DFT results

Within SevenNet-l3i5 (machine-learned potential), Y3RhIn2Al3 (P-62m) is found to have a G_VRH of 30.78 GPa, a modulus of elasticity (Hill average) of 81.21 GPa, a stiffness matrix element C11 of 105.0 GPa, a stiffness matrix element C12 of 56.60 GPa, a stiffness matrix element C13 of 57.47 GPa and a stiffness matrix element C33 of 122.3 GPa.

Within r2SCAN, TaRhAl (Imma) (on the lattice of TaCuAl) (remark: without LO-TO splitting) is found to have a highest phonon wavenumber at q = 0 (without LO–TO splitting) of 543 1/cm.

Within HSE06, OSTe2Zn4 (P-42m) (remark: doubtful) is found to have a calculated band-gap energy of 0.44 eV.

S2Se2TiZr (P-3m1) (at 6 GPa) was studied in SG4, where its DOS near E_F (about ±0.2 eV) equals 0.224 states/eV per atom.